* La6SbSe2S3 (C2/m): r2SCAN+rVV10 plasma energy 2.97 eV, rms band velocity at the Fermi level 4.51 ×10⁵ m/s, resistivity–mean free path product (ρλ) 26.8 ×10⁻¹⁶ Ω m², minimum plasma energy ħω_p 2.52 eV, ωp,max 3.27 eV, resistivity × MFP along the best axis 23.4 ×10⁻¹⁶ Ω m²
* Sr3Pt7Al2 (R-3m): r²SCAN plasma energy 3.30 eV, rms band velocity at the Fermi level 4.55 ×10⁵ m/s, resistivity–mean free path product (ρλ) 21.8 ×10⁻¹⁶ Ω m², minimum plasma energy ħω_p 2.90 eV, ωp,max 3.98 eV, resistivity × MFP along the best axis 15.9 ×10⁻¹⁶ Ω m²
* tetragonal Ba3Co4Si16 (I4/mmm): r²SCAN plasma energy 2.90 eV, rms band velocity at the Fermi level 3.07 ×10⁵ m/s, resistivity–mean free path product (ρλ) 19.6 ×10⁻¹⁶ Ω m², minimum plasma energy ħω_p 2.71 eV, ωp,max 3.00 eV, resistivity × MFP along the best axis 18.6 ×10⁻¹⁶ Ω m²
* tetragonal Nb4NiBi2 (I4/mcm): r²SCAN plasma energy 2.68 eV, rms band velocity at the Fermi level 2.49 ×10⁵ m/s, resistivity–mean free path product (ρλ) 18.2 ×10⁻¹⁶ Ω m², minimum plasma energy ħω_p 2.09 eV, ωp,max 3.59 eV, resistivity × MFP along the best axis 10.7 ×10⁻¹⁶ Ω m²
* monoclinic La4Pd2N (C2/m): r²SCAN plasma energy 2.07 eV, rms band velocity at the Fermi level 2.51 ×10⁵ m/s, resistivity–mean free path product (ρλ) 31.3 ×10⁻¹⁶ Ω m², minimum plasma energy ħω_p 1.68 eV, ωp,max 2.54 eV, resistivity × MFP along the best axis 21.5 ×10⁻¹⁶ Ω m²
* monoclinic Ni2Ge (P21/m): r²SCAN plasma energy 3.58 eV, rms band velocity at the Fermi level 4.04 ×10⁵ m/s, resistivity–mean free path product (ρλ) 18.1 ×10⁻¹⁶ Ω m², minimum plasma energy ħω_p 2.75 eV, ωp,max 4.80 eV, resistivity × MFP along the best axis 11.2 ×10⁻¹⁶ Ω m²
* SrPd12 (I4/mmm): r²SCAN plasma energy 3.22 eV, rms band velocity at the Fermi level 2.06 ×10⁵ m/s, resistivity–mean free path product (ρλ) 11.8 ×10⁻¹⁶ Ω m², minimum plasma energy ħω_p 2.96 eV, ωp,max 3.68 eV, resistivity × MFP along the best axis 9.43 ×10⁻¹⁶ Ω m²
* rhombohedral Zr2Ti3Ir (R-3m): r²SCAN plasma energy 2.98 eV, rms band velocity at the Fermi level 2.44 ×10⁵ m/s, resistivity–mean free path product (ρλ) 14.7 ×10⁻¹⁶ Ω m², minimum plasma energy ħω_p 2.84 eV, ωp,max 3.24 eV, resistivity × MFP along the best axis 13.6 ×10⁻¹⁶ Ω m²
* monoclinic La2Ni6ZnGe (C2/m): r²SCAN plasma energy 2.41 eV, rms band velocity at the Fermi level 2.43 ×10⁵ m/s, resistivity–mean free path product (ρλ) 22.6 ×10⁻¹⁶ Ω m², minimum plasma energy ħω_p 2.05 eV, ωp,max 2.69 eV, resistivity × MFP along the best axis 19.2 ×10⁻¹⁶ Ω m²
* Co2NiAl9 (Immm): r²SCAN plasma energy 2.83 eV, rms band velocity at the Fermi level 3.95 ×10⁵ m/s, resistivity–mean free path product (ρλ) 26.1 ×10⁻¹⁶ Ω m², minimum plasma energy ħω_p 2.64 eV, ωp,max 3.04 eV, resistivity × MFP along the best axis 22.0 ×10⁻¹⁶ Ω m²
* monoclinic Zr2Te3 (C2/m): r2SCAN+rVV10 plasma energy 3.30 eV, rms band velocity at the Fermi level 4.66 ×10⁵ m/s, resistivity–mean free path product (ρλ) 22.0 ×10⁻¹⁶ Ω m², minimum plasma energy ħω_p 2.62 eV, ωp,max 3.69 eV, resistivity × MFP along the best axis 18.3 ×10⁻¹⁶ Ω m²
* hexagonal YAuGe (P63mc): r²SCAN plasma energy 1.20 eV, rms band velocity at the Fermi level 2.83 ×10⁵ m/s, resistivity–mean free path product (ρλ) 139 ×10⁻¹⁶ Ω m², minimum plasma energy ħω_p 0.80 eV, ωp,max 1.36 eV, resistivity × MFP along the best axis 109 ×10⁻¹⁶ Ω m²
* orthorhombic CaY4Sb5 (Immm): r2SCAN+rVV10 plasma energy 2.58 eV, rms band velocity at the Fermi level 5.48 ×10⁵ m/s, resistivity–mean free path product (ρλ) 42.6 ×10⁻¹⁶ Ω m², minimum plasma energy ħω_p 2.06 eV, ωp,max 2.83 eV, resistivity × MFP along the best axis 36.4 ×10⁻¹⁶ Ω m²
* cubic Ca3AlN (Pm-3m): r²SCAN plasma energy 3.72 eV, rms band velocity at the Fermi level 4.54 ×10⁵ m/s, resistivity–mean free path product (ρλ) 16.5 ×10⁻¹⁶ Ω m²
* cubic Zr6PtSn (Pm-3): r²SCAN plasma energy 3.08 eV, rms band velocity at the Fermi level 2.60 ×10⁵ m/s, resistivity–mean free path product (ρλ) 15.0 ×10⁻¹⁶ Ω m²
* orthorhombic Pd3AgS (Pma2): r²SCAN plasma energy 3.21 eV, rms band velocity at the Fermi level 3.84 ×10⁵ m/s, resistivity–mean free path product (ρλ) 19.9 ×10⁻¹⁶ Ω m², minimum plasma energy ħω_p 2.84 eV, ωp,max 3.45 eV, resistivity × MFP along the best axis 17.3 ×10⁻¹⁶ Ω m²
* hexagonal Sr6PtSb2 (P-62m): r2SCAN+rVV10 plasma energy 1.26 eV, rms band velocity at the Fermi level 2.56 ×10⁵ m/s, resistivity–mean free path product (ρλ) 88.8 ×10⁻¹⁶ Ω m², minimum plasma energy ħω_p 0.52 eV, ωp,max 2.05 eV, resistivity × MFP along the best axis 34.8 ×10⁻¹⁶ Ω m²
* cubic CaLaCu2 (Fm-3m): r²SCAN plasma energy 4.40 eV, rms band velocity at the Fermi level 4.92 ×10⁵ m/s, resistivity–mean free path product (ρλ) 13.1 ×10⁻¹⁶ Ω m²
* rhombohedral Sr2IrZn (R3m): r2SCAN+rVV10 plasma energy 3.87 eV, rms band velocity at the Fermi level 4.57 ×10⁵ m/s, resistivity–mean free path product (ρλ) 16.7 ×10⁻¹⁶ Ω m², minimum plasma energy ħω_p 3.80 eV, ωp,max 3.90 eV, resistivity × MFP along the best axis 16.3 ×10⁻¹⁶ Ω m²
* monoclinic Ba3AgGa (C2/m): r²SCAN plasma energy 1.27 eV, rms band velocity at the Fermi level 1.86 ×10⁵ m/s, resistivity–mean free path product (ρλ) 61.4 ×10⁻¹⁶ Ω m², minimum plasma energy ħω_p 0.82 eV, ωp,max 1.53 eV, resistivity × MFP along the best axis 42.2 ×10⁻¹⁶ Ω m²
* tetragonal CrNi2Rh (P4/mmm): r²SCAN plasma energy 5.14 eV, rms band velocity at the Fermi level 3.15 ×10⁵ m/s, resistivity–mean free path product (ρλ) 6.90 ×10⁻¹⁶ Ω m², minimum plasma energy ħω_p 5.06 eV, ωp,max 5.30 eV, resistivity × MFP along the best axis 6.13 ×10⁻¹⁶ Ω m²
* orthorhombic Y6Pd2In (Immm): r²SCAN plasma energy 1.59 eV, rms band velocity at the Fermi level 2.12 ×10⁵ m/s, resistivity–mean free path product (ρλ) 45.1 ×10⁻¹⁶ Ω m², minimum plasma energy ħω_p 1.42 eV, ωp,max 1.81 eV, resistivity × MFP along the best axis 36.1 ×10⁻¹⁶ Ω m²
* hexagonal Sr2Ag3In6 (P-62m): r²SCAN plasma energy 3.48 eV, rms band velocity at the Fermi level 5.93 ×10⁵ m/s, resistivity–mean free path product (ρλ) 26.3 ×10⁻¹⁶ Ω m², minimum plasma energy ħω_p 2.77 eV, ωp,max 4.59 eV, resistivity × MFP along the best axis 14.7 ×10⁻¹⁶ Ω m²
* tetragonal ZrInSn2 (P4/mmm): r²SCAN plasma energy 4.96 eV, rms band velocity at the Fermi level 6.55 ×10⁵ m/s, resistivity–mean free path product (ρλ) 14.6 ×10⁻¹⁶ Ω m², minimum plasma energy ħω_p 4.78 eV, ωp,max 5.30 eV, resistivity × MFP along the best axis 14.4 ×10⁻¹⁶ Ω m²